Simulation summary

crystal; symmetry; theory; remark; highest-frequency Γ mode without LO–TO splitting [1/cm]
CrMoN2 (chromium molybdenum nitride); P-3m1; BLYP; without LO-TO splitting; 577